Computed values

orthorhombic AlAsGaSb(100) surface [Pmm2] (14.6 Å thick film) was studied in r2SCAN, where its ionization potential (IP) equals 4.9 eV. Within r2SCAN+rVV10, the (010) surface plane of lithium azide (LiN3) (8.2 Å thick film) is found to have an ionization potential (IP) of 6.0 eV. Within HSE06, a freestanding sheet of ordered WSe0.5Te1.5 (remark: doubtful) is found to have an ionization potential (IP) of 5.0 eV. The (010) surface of BaAgBiSe3 [P21/m] (4.3 Å film) was studied in HSE06, where its ionization potential (IP) equals 5.1 eV. A freestanding sheet of rhombohedral H2HfSe [R-3m] (1L) was studied in HSE12s+SOC, where its ionization potential (IP) equals 6.1 eV. Within HISS+SOC, monoclinic strontium tellurate(001) surface [P2/c] (10.6 Å thick film) is found to have an ionization potential (IP) of 8.0 eV. Within r2SCAN, orthorhombic SeTe(001) surface [P212121] (16.8 Å thick film) is found to have an ionization potential (IP) of 4.8 eV. trigonal Cs2S3TeY2(11-20) surface [P3m1] (10.3 Å thick film) was studied in r2SCAN+D3(BJ), where its ionization potential (IP) equals 3.7 eV. orthorhombic strontium trisulfide(010) surface [Aea2] (16.1 Å thick film) was studied in PBEsol, where its ionization potential (IP) equals 5.0 eV. Within HSE06, orthorhombic Cd2HgS2Se(100) surface [Cmc21] (12.6 Å thick film) is found to have an ionization potential (IP) of 6.3 eV. tetragonal Br2Cl4PtTl2(101) surface [I4/mmm] (17.1 Å thick film) was studied in r2SCAN, where its ionization potential (IP) equals 6.9 eV. monoclinic Br4I2K2Ti(001) surface [C2/m] (6.2 Å thick film) was studied in r2SCAN, where its ionization potential (IP) equals 6.3 eV. Within PBEsol, trigonal AcO6ScTe(11-20) surface [P312] (10.7 Å thick film) is found to have an ionization potential (IP) of 6.6 eV. monoclinic Pb3S5Zn2(010) surface [C2/m] (8.2 Å thick film) was studied in vdW-DF2, where its ionization potential (IP) equals 5.4 eV. rhombohedral AsBa2Pd6Si(10-10) surface [R-3m] (7.7 Å thick film) was studied in HSE06, where its ionization potential (IP) equals 3.5 eV. The (100) surface of Fr2MgF4 [I4/mmm] (4.2 Å film) was studied in HISS, where its ionization potential (IP) equals 8.4 eV. Within LDA, the (110) surface of Ge2STe [P21/m] (13.1 Å film) is found to have an ionization potential (IP) of 5.0 eV. tetragonal AsCuGa2Te2(100) surface [I-4m2] (4.2 Å thick film) was studied in PBEsol, where its ionization potential (IP) equals 4.2 eV. A freestanding sheet of chromium(III) oxychloride was studied in PBEsol, where its ionization potential (IP) equals 5.5 eV. The (11-20) surface of InGaZnO4 [R3m] (5.0 Å film) was studied in HSE06+D3(BJ) (remark: doubtful: the cells may differ in a second way, such as a distortion that only some of them made, so their differences needn't come from the stated change), where its ionization potential (IP) equals 6.8 eV. Within PBEsol, the (001) surface of YS2 [P21/c] (11.6 Å film) is found to have an ionization potential (IP) of 5.3 eV. Within LDA, hexagonal potassium bismuthide(0001) surface [P63/mmc] (10.9 Å thick film) is found to have an ionization potential (IP) of 1.8 eV. Within r2SCAN, the (100) surface of Al5PSb4 [I-4] (14.2 Å film) is found to have an ionization potential (IP) of 4.8 eV. Within r2SCAN, a freestanding sheet of S5Se5Sn4Ti (remark: doubtful) is found to have an ionization potential (IP) of 6.2 eV. A freestanding sheet of hexagonal Se2SnZn [P63mc] (1L) was studied in HISS (remark: doubtful), where its ionization potential (IP) equals 7.2 eV. triclinic Cl2Li(100) surface [P-1] (10.5 Å thick film) was studied in SG4, where its ionization potential (IP) equals 6.9 eV. Measurements on SnS (Pnma) find an ionisation energy of 4.71 eV (single crystal, 300 K, XPS). Within HSE06, the (001) surface of SnS [P212121] (13.9 Å film) (remark: doubtful: the cells may differ in a second way, such as a distortion that only some of them made, so their differences needn't come from the stated change) is found to have an ionization potential (IP) of 4.9 eV. Within HSE06, monoclinic Ba3Ge4Pd2(110) surface [C2/m] (4.0 Å thick film) is found to have an ionization potential (IP) of 2.7 eV. Within PBEsol, tetragonal magnesium acetylide(100) surface [P42/mnm] (11.8 Å thick film) is found to have an ionization potential (IP) of 6.1 eV. monoclinic LiNaO2Zn(100) surface [C2/m] (10.5 Å thick film) was studied in PBEsol, where its ionization potential (IP) equals 4.1 eV. Within HISS, the (11-20) surface of α-Ga2O3 [R-3c] (7.5 Å film) is found to have an ionization potential (IP) of 8.9 eV. Within HSEsol+SOC, tetragonal Cl4Cs2F2Ge(100) surface [I4/mmm] (3.5 Å thick film) is found to have an ionization potential (IP) of 7.4 eV.